Computed values

Formula  System  Method  Mean Os-O bond length [Å]  Mean Os-F bond length [Å]  Shortest intermolecular F-F contact [Å]  Shortest intermolecular F-O contact [Å]  Shortest intermolecular Os-F contact [Å]
solid OsOF5  molecular crystal, space group Pna21, 4 formula units per primitive cell  rev-vdW-DF2  1.692  1.885  2.89  2.94  3.52